crystal, system, theory, remark, adsorption energy relative to that on the clean surface (positive = destabilized) [eV]
HI adsorbed on Mo(110) precovered with 1.7 PhEt per nm², "1.75 nm² cell, PhEt: ethylbenzene", RPBE//rev-vdW-DF2, the same calculation in rev-vdW-DF2 missed its lab check on clean surfaces; an adsorbed state may be short-lived; the search may have missed a lower arrangement of the layer; the clean surface's cell may differ in width, 0.31